Computed values

compound	case	theory	remark	XPS chemical shift ΔE_b of the Zn 2p level relative to its mean in the defect-free film [eV]
amorphous In-Zn oxide (In:Zn = 1:2)	Zn atom (with a share of the trapped electrons; neighbours O at 1.94, 1.97 and 2.12 Å; nearest metal In at 2.64 Å; 4.17 Å from the defect) at interstitial H (charge -1; as a hydroxyl; nearest metals Zn at 2.2 Å, Zn at 2.4 Å, Zn at 2.5 Å, In at 2.7 Å and In at 2.7 Å)	HSE06 ΔSCF on r2SCAN geometries	not checked against measurements; a learned potential made the glass; metals trap two of the electrons, and in HSE06 such forms are almost never as stable as charge +1; includes a lasting rearrangement of the glass; without the cell's charged background, about 0.2 eV higher per unit of positive charge	0.25